Calculated properties

compound	space group	case	functional	computed largest energy gap near the Fermi level [eV]	computed ε(lowest unoccupied) − ε(highest occupied) [eV]
monoclinic HNaO	-	substitutional magnesium impurity at the sodium site (Mg_Na), 1/8 substitution	HSE06 hybrid DFT	3.172	0.000
Ga2AlBN4	P-42m	-	HSE06 hybrid DFT	4.289	4.289
orthorhombic Cs₂SiZn	Cmcm, orthorhombic	-	PBEsol+D3(BJ)	0.563	0.563
HgZn2SeTe2	Pm	Cd substituting for Zn (site 4 of 4), 12.5% Cd	r2SCANh	0.998	0.998